Compound & Symmetry & Case & Functional & Remark & Relaxed work of separation W$_{sep}$ (both surfaces combined) [J m-2] \\
\hline
cubic Mo & Im-3m & cleavage fracture on a (100) plane decorated with Pt_Mo substitutional defects, Pt coverage 2.52 atoms nm⁻² or 1 per 4 primitive 1×1 cells, no net cell charge, cleavage through a 1.58 Å interlayer gap & r2SCAN & not checked against measurements; r2SCAN probably overstates the clean faces' magnetism & 5.91 \\